Simulation summary

When the Hf_Mn (q = 0) defect in MnHfO3 (manganese hafnium oxide) (R3c) (40-atom cell, from the pure elements) is calculated with r²SCAN (remark: doubtful: it includes the strain energy of another functional's geometry), the formation energy is 0.65 eV.

We ran PBE+D3 on the v_As (q = 0) defect in KZnAs (potassium zinc arsenide) (P63/mmc) (24-atom cell, from the pure elements) (remark: doubtful: it includes the strain energy of another functional's geometry) and found that its formation energy is 3.09 eV.

We ran PBE on the Al_Ge (q = 0) defect in LaAlGe (lanthanum aluminum germanide) (I41md) (30-atom cell, from the pure elements) and found that its formation energy is 0.59 eV.

When a neutral Li vacancy in Li (Im-3m) (54-atom cell, from the pure elements) is calculated with MEAM (force field), the formation energy is 0.45 eV. Experimentally, Li (bcc, Im-3m) has a vacancy formation energy of 0.48 eV.

When the v_Cr (q = 0) defect in orthorhombic CrB (24-atom cell, Cr-rich) is calculated with PBEsol, the formation energy is 2.67 eV.

When the Se_Te (q = 0) defect (site 2 of 2) in Sb4SSe3Te2 (P1) (30-atom cell, from the pure elements) is calculated with MS2 (remark: doubtful: it includes the strain energy of another functional's geometry), the formation energy is -0.12 eV.

When a neutral H interstitial in W2SeTe3 (Pm) (24-atom cell, from the pure elements) is calculated with PET-OMat-S (machine-learned potential) (remark: doubtful: it includes the strain energy of another functional's geometry), the formation energy is 0.50 eV.

When the Va_Ti (q = 0) defect in TiVO4 (titanium vanadium oxide) (Pc) (36-atom cell, from the pure elements) is calculated with LDA (remark: doubtful: it includes the strain energy of another functional's geometry), the formation energy is 7.09 eV.